r2SCAN+rVV10 predicts that Te substituting for Br in TiOBr (space group Pmmn) (25% Te) has an electronic DOS in a window of about ±0.4 eV centered on the Fermi energy of 0.589 states/eV per atom.